{"formula": "alpha-aluminum(III) oxide", "case": "Al-site Y complexed with Al-site Ca, charge 0, spin 1/2, about C1 symmetry, nucleus: Al with 6 O at 1.84 to 1.98 Å, 1.98 Å from the atom with the most spin", "xc": "HSE06", "remark": "the isotropic part lacks core polarization", "²⁷Al isotropic hyperfine coupling constant [MHz]": -12.9, "b(²⁷Al) = (A∥ − A_iso)/2 [MHz]": 1.75}
{"formula": "wurtzite AlN", "sg": "P63mc", "case": "Sb on N's site, charge +3, spin 3/2, about C3v symmetry, nucleus: Al with 4 N at 1.87 to 1.98 Å, 1 Sb at 2.54 Å and 3 Al at 2.55 Å, 2.54 Å from the atom with the most spin", "xc": "HSE06", "remark": "the ground state is unsure; the isotropic part lacks core polarization", "²⁷Al isotropic hyperfine coupling constant [MHz]": -14.2, "b(²⁷Al) = (A∥ − A_iso)/2 [MHz]": 1.16}